We ran r²SCANh on BaNiO2 [P3_121] (++− spin pattern) (remark: doubtful) and found that its energy relative to the parallel start is 16.45 meV per Ni atom.